Simulation summary

With PBE0-D3(BJ)/SMD//B3LYP-D4, we obtain for the aqueous cleavage of the Si-C bond of Si(CH3)(OH)2-CH3 (a cluster model of a low-k organosilicate) by HF (3 further explicit waters, etchant at 1 mol/L, an alternative to the lowest path found, dissociative path) (remark: this method missed its lab check; rough, as a constrained structure stands in for a saddle) a Δ‡G at 25 °C (greatest increase from the reactants or any preceding local minimum) of 160.3 kJ/mol.

Calculations on the reaction of SiF₃-N(SiH₃)₂ (cluster model of silicon nitride) with H₂O₂ in water that cleaves the Si-N bond of the cluster while leaving the O-O bond of H₂O₂ intact (microsolvated by 3 extra waters, 1 mol/L etchant, associative route) with ωB97M-V/SMD//B3LYP-D4 (remark: this method missed its lab check; ωB97M-V's Si-N barriers are far below those from measured etch rates) yield a Δ‡G at 25 °C (greatest increase from the reactants or any preceding local minimum) of 49.9 kJ/mol, a log10(k_Eyring/s⁻¹) per bond at 25 °C with 1 mol/L etchant of 4.1 and a decimal logarithm of the second-order Eyring rate coefficient per bond in dm³ mol⁻¹ s⁻¹ at 25 °C and infinite dilution of 4.1.

Calculations on the aqueous cleavage of the Si-O bond of SiF3-OGa(OH)2(H2O) (a cluster model of a silicate of Ga) by H3PO4 (3 further explicit waters, etchant at 1 mol/L, associative path) with ωB97M-V/SMD//B3LYP-D4 (remark: this method missed its lab check; the metal has fewer neighbors than in many solids, so may react far more easily than its film; the metal may hold too few waters; forms with a further bridge, which can be much lower, were left out) yield a Δ‡G at 25 °C (greatest increase from the reactants or any preceding local minimum) of 41.0 kJ/mol and a log10(k_Eyring/s⁻¹) per bond at 25 °C with 1 mol/L etchant of 5.6.

With r2SCAN-D4/SMD//B3LYP-D4, we obtain for Si-H bond oxidation by peracetic acid (CH3CO3H) together with HF in water, with the Si(SiH₃)₂F-H cluster representing silicon (stepwise oxidation mechanism, with 3 additional explicit waters, etchant as a preformed complex at 1 M) (remark: this method missed its lab check) a Δ‡G at 25 °C (greatest increase from the reactants or any preceding local minimum) of 45.9 kJ/mol and a per-bond log10 TST rate (rate in s⁻¹) for 1 M preassociated etchant at T = 25 °C of 4.8.